DFT results

Compound & Space group & System & Method & Remark & Result \\
\hline
Sn$_{2}$In$_{3}$ & Fmmm, #69 & under biaxial strain of +1.6% in the (001) plane & SevenNet-0 (machine-learned potential) & doubtful: it relaxed to a cell whose proportions differ from the given one's by over 8% & ΔE vs. the undeformed cell 0.659 meV/atom; avg. in-plane stress (+ = tension) 0.225 GPa \\
orthorhombic tridymite (SiO$_{2}$) & C222$_{1}$, #20 & under biaxial strain of -2% in the (001) plane & GGA-PBE & - & ΔE vs. the undeformed cell 2.610 meV/atom; avg. in-plane stress (+ = tension) -1.367 GPa \\
Y$_{2}$GeSiO$_{7}$ & C2/m, #12 & -2% uniaxial deformation along [100] & PET-OMAD-S (machine-learned potential) & - & ΔE vs. the undeformed cell 1.768 meV/atom; uniaxial stress (tension positive) -2.074 GPa \\
Ta3W2C5 & I4/mmm & -1.6% biaxial strain in the (001) plane & PET-OMAD-S (machine-learned potential) & - & ΔE vs. the undeformed cell 13.07 meV/atom; avg. in-plane stress (+ = tension) -12.78 GPa \\